1. cubic Fr2TlGaCl6 [#225]: r2SCAN+rVV10 field gradient Vzz (Fr) 0.00 ×10²¹ V/m², field gradient Vzz (Tl) 0.00 ×10²¹ V/m², field gradient Vzz (Ga) 0.00 ×10²¹ V/m², field gradient Vzz (Cl) 13.7 ×10²¹ V/m², field gradient's asymmetry (Cl) 0.00, quadrupole coupling size (Cl) 27.1 MHz
2. TiNb4V [P-1]: r2SCAN field gradient Vzz (Ti) -0.80 ×10²¹ V/m², field gradient's asymmetry (Ti) 0.59, quadrupole coupling size (Ti) 4.80 MHz, highest NQR line (Ti) 0.990 MHz, field gradient Vzz (V) -0.65 ×10²¹ V/m², field gradient's asymmetry (V) 0.25
3. trigonal Rb3Fe2Cl9 [#164]: r2SCAN+U+rVV10 field gradient Vzz (Fe) 2.60 ×10²¹ V/m², field gradient's asymmetry (Fe) 0.00
4. Y3Ir2Pd [Cmmm]: r2SCAN field gradient Vzz (Pd) -1.31 ×10²¹ V/m², field gradient's asymmetry (Pd) 0.79, quadrupole coupling size (Pd) 20.9 MHz, highest NQR line (Pd) 5.71 MHz
5. monoclinic Fe2Pt8Au [#12]: r2SCAN field gradient Vzz (Fe) -1.45 ×10²¹ V/m², field gradient's asymmetry (Fe) 0.57
6. monoclinic MnTaO4 [#13]: r2SCAN+U field gradient Vzz (Mn) 5.31 ×10²¹ V/m², field gradient's asymmetry (Mn) 0.10, quadrupole coupling size (Mn) 42.4 MHz, highest NQR line (Mn) 12.7 MHz, field gradient Vzz (Ta) 19.8 ×10²¹ V/m², field gradient's asymmetry (Ta) 0.37
7. orthorhombic BaLaIn6 [#25]: r2SCAN field gradient Vzz (Ba) 2.31 ×10²¹ V/m², field gradient's asymmetry (Ba) 0.31, quadrupole coupling size (Ba) 13.2 MHz, highest NQR line (Ba) 6.70 MHz, field gradient Vzz (La) 2.52 ×10²¹ V/m², field gradient's asymmetry (La) 0.47
8. orthorhombic HfTiW [#74]: r2SCAN field gradient Vzz (Hf) 8.68 ×10²¹ V/m², field gradient's asymmetry (Hf) 0.60, quadrupole coupling size (Hf) 707 MHz, highest NQR line (Hf) 146 MHz, field gradient Vzz (Ti) 2.29 ×10²¹ V/m², field gradient's asymmetry (Ti) 1
9. orthorhombic InRhO3 [#62]: r2SCAN field gradient Vzz (In) -9.79 ×10²¹ V/m², field gradient's asymmetry (In) 0.63, quadrupole coupling size (In) 183 MHz, highest NQR line (In) 29.5 MHz, field gradient Vzz (Rh) 7.27 ×10²¹ V/m², field gradient's asymmetry (Rh) 0.50
10. Lu2MnSe4 spinel: r2SCAN+rVV10 field gradient Vzz (Lu) 2.11 ×10²¹ V/m², field gradient's asymmetry (Lu) 0.01, quadrupole coupling size (Lu) 178 MHz, highest NQR line (Lu) 38.1 MHz, field gradient Vzz (Mn) 0.007 ×10²¹ V/m², field gradient's asymmetry (Mn) 0.36
11. triclinic C28H34N8O8S2 [#2]: r2SCAN+rVV10 field gradient Vzz (S) -1.60 ×10²¹ V/m², field gradient's asymmetry (S) 0.33, quadrupole coupling size (S) 2.68 MHz, highest NQR line (S) 1.37 MHz
12. hexagonal Ca3CuAl3Sn2 [#189]: r2SCAN field gradient Vzz (Sn) -23.1 ×10²¹ V/m², field gradient's asymmetry (Sn) 0.00
13. tetragonal Ni4Pt15Cu [#123]: r2SCAN field gradient Vzz (Cu) 0.30 ×10²¹ V/m², field gradient's asymmetry (Cu) 0.00, quadrupole coupling size (Cu) 1.60 MHz, highest NQR line (Cu) 0.800 MHz
14. orthorhombic Co2(SeO3)F2 [#62]: r2SCAN+U field gradient Vzz (F) -6.27 ×10²¹ V/m², field gradient's asymmetry (F) 0.44
15. trigonal MgCd5P2Cl6 [#164]: r2SCAN+rVV10 field gradient Vzz (Mg) 0.47 ×10²¹ V/m², field gradient's asymmetry (Mg) 0.00, quadrupole coupling size (Mg) 2.27 MHz, highest NQR line (Mg) 0.680 MHz, field gradient Vzz (P) 2.41 ×10²¹ V/m², field gradient's asymmetry (P) 0.00
16. hexagonal FrAcO2 [#194]: r2SCAN field gradient Vzz (Fr) -40.5 ×10²¹ V/m², field gradient's asymmetry (Fr) 0.00, field gradient Vzz (Ac) 49.0 ×10²¹ V/m², field gradient's asymmetry (Ac) 0.00, field gradient Vzz (O) 0.98 ×10²¹ V/m², field gradient's asymmetry (O) 0.00
17. triclinic SrYMnS4 [#2]: r2SCAN field gradient Vzz (Sr) 3.59 ×10²¹ V/m², field gradient's asymmetry (Sr) 0.72, quadrupole coupling size (Sr) 26.5 MHz, highest NQR line (Sr) 4.23 MHz, field gradient Vzz (Y) 5.94 ×10²¹ V/m², field gradient's asymmetry (Y) 0.74
18. monoclinic SrCdMn2Cl8 [#10]: r2SCAN+U+rVV10 field gradient Vzz (Sr) -1.14 ×10²¹ V/m², field gradient's asymmetry (Sr) 0.70, quadrupole coupling size (Sr) 8.42 MHz, highest NQR line (Sr) 1.35 MHz, field gradient Vzz (Cd) 3.90 ×10²¹ V/m², field gradient's asymmetry (Cd) 0.75
19. MnAl5 [P-62m]: r2SCAN field gradient Vzz (Mn) -0.95 ×10²¹ V/m², field gradient's asymmetry (Mn) 0.04, quadrupole coupling size (Mn) 7.56 MHz, highest NQR line (Mn) 2.27 MHz
20. BaAg2Al [R-3m]: r2SCAN field gradient Vzz (Ba) -12.3 ×10²¹ V/m², field gradient's asymmetry (Ba) 0.00, quadrupole coupling size (Ba) 70.1 MHz, highest NQR line (Ba) 35.0 MHz, field gradient Vzz (Ag) 12.4 ×10²¹ V/m², field gradient's asymmetry (Ag) 0.00
21. FrNiI3 [P63/mmc]: r2SCAN+U+rVV10 field gradient Vzz (I) -27.2 ×10²¹ V/m², field gradient's asymmetry (I) 0.55, quadrupole coupling size (I) 452 MHz, highest NQR line (I) 129 MHz
22. hexagonal ZrRhSn [#190]: r2SCAN field gradient Vzz (Zr) -4.23 ×10²¹ V/m², field gradient's asymmetry (Zr) 0.90, quadrupole coupling size (Zr) 18.0 MHz, highest NQR line (Zr) 4.85 MHz, field gradient Vzz (Sn) -6.19 ×10²¹ V/m², field gradient's asymmetry (Sn) 0.85
23. triclinic HgGa2Te3S [#1]: r2SCAN+rVV10 field gradient Vzz (S) -9.43 ×10²¹ V/m², field gradient's asymmetry (S) 0.55, quadrupole coupling size (S) 15.8 MHz, highest NQR line (S) 8.31 MHz
24. tetragonal Ba2TiS4 [#139]: r2SCAN+rVV10 field gradient Vzz (Ba) -2.11 ×10²¹ V/m², field gradient's asymmetry (Ba) 0.00, quadrupole coupling size (Ba) 12.0 MHz, highest NQR line (Ba) 6.01 MHz, field gradient Vzz (Ti) -0.26 ×10²¹ V/m², field gradient's asymmetry (Ti) 0.00